Formula & Space group & Theory & Remark & Formation energy [eV per atom] \\
\hline
Ag9InAuBi & P3m1 & PET-OMAD-S (machine-learned potential) & - & 0.01 \\
NdMn2Ge9 & C2/c & PBE & - & 0.01 \\
CoFe & Imma & PBEsol & - & 0.07 \\
TaMoN2 & P3m1 & PBEsol & doubtful: it includes the strain energy of another functional's geometry & -0.55 \\
ordered PtGe0.25Si0.75 & R3m & PBEsol & doubtful: it includes the strain energy of another functional's geometry & -0.52 \\
Fe2ZrSi2 & I4/mmm & PBEsol & - & -0.75 \\
HgGeNAs & P3m1 & PET-OMAD-S (machine-learned potential) & - & 0.35 \\
AuSbSSe & R3m & PBEsol & - & -0.05 \\
In5AgTe3 & P-62m & RPBE & doubtful: it includes the strain energy of another functional's geometry & -0.04 \\
TaCu & P4/mmm & PBE & - & 0.13 \\
Ga2AsCl & Pmn21 & PET-MAD-S 1.6 (machine-learned potential) & - & -0.41 \\
Sn5Si7 & Cm & RPBE & doubtful: it includes the strain energy of another functional's geometry & 0.15 \\
SrAl2NbO6 & I-42m & r2SCAN & - & -2.91 \\
TaTiN2 & P-6 & TPSS & doubtful: it includes the strain energy of another functional's geometry & -1.34 \\
Al3Cu2 & P-3m1 & PBE & - & -0.17 \\
WMoSe4 & P-6m2 & LDA & doubtful: it includes the strain energy of another functional's geometry & -0.67 \\